Compound; Symmetry; System; Functional; Remark; Result; measured
GaAl4As5; Imm2; -; PBE+D3(BJ); -; E_form -0.39 eV/atom; -
lithium cobalt oxide (LiCo2O4); Imma, #74; -; r²SCAN; "not the ground state; doubtful: it includes the strain energy of another functional's geometry"; E_form -1.39 eV/atom; -
Sc3TiN4; Pm-3m; -; r²SCAN; without LO-TO splitting; top zone-centre optical mode 578 1/cm; -
AuAl2 (purple plague); P-3m1, #164; -; PBEsol; -; E_form -0.24 eV/atom; AuAl2 (α): formation enthalpy = -126.4 kJ/mol
scandium thallium sulfide (ScTlS2); P63/mmc, #194; under biaxial strain of +1% in the (10-10) plane; PBEsol; without LO-TO splitting; top zone-centre optical mode 358 1/cm; -
chromium manganese boride (CrMnB8); P2/m, #10; -; LDA; -; "D(E) averaged from about 0.2 eV below to about 0.2 eV above EF 0.276 states/eV per atom; near-EF spin polarization 26.02 %; maximum site-projected spin moment 0.355 μ_B"; -
Co3NiSi8; Cmmm; +4.5% uniaxial strain along [100], other dimensions held; PBE; -; "D(E) averaged from about 0.4 eV below to about 0.4 eV above EF 0.305 states/eV per atom; E(ε) − E(0) 21.46 meV/atom; tension-positive uniaxial stress 11.31 GPa"; -
Cd3STe2; Cm, #8; under 0.5 GPa pressure; PET-MAD-S 1.6+D3(BJ) (machine-learned potential); -; V/N 30.8 Å^3/atom; -
CdSeO3; Pnma; +2.4% biaxial strain in the (010) plane, other dimensions held; PBEsol; -; "avg. NN distance rNN 1.847 Å; minimum distance from Se to its nearest neighbors 1.733 Å; largest Se–ligand distance in the first coordination shell 1.742 Å"; -
Al2AsIn6P7; P3m1, #156; -; r²SCAN; -; electron band mass 0.11 m_0; -
Mn-Fe-Pt-Pd compound MnFe2Pt2Pd7; Pmm2, #25; using the MnFe2Pt2Ni7 cell parameters; PBE; -; "avg. NN distance rNN 2.561 Å; mean distance between the palladium site and the 12 closest atoms 2.575 Å"; -
praseodymium chromium niobium oxide (PrCrNbO6); C2, #5; -; PBE+U; -; E_form -2.97 eV/atom; -